Calculated properties

non-crystalline InGaZnO4 formed by cooling at 270 kelvin per picosecond, O atom (bonded to 2 In, 1 Ga and 1 Zn; 3.98 Å from the defect) at interstitial H (charge -1; as H on metal; nearest metals In at 1.8 Å, In at 1.9 Å, In at 2.6 Å, Zn at 3.2 Å and In at 3.6 Å); LAK on r2SCAN geometries (remark: such values missed their lab check; a learned potential made the glass; usually not the lowest form at this charge); electric quadrupole coupling constant C_Q of the O-17 nucleus -3.26 MHz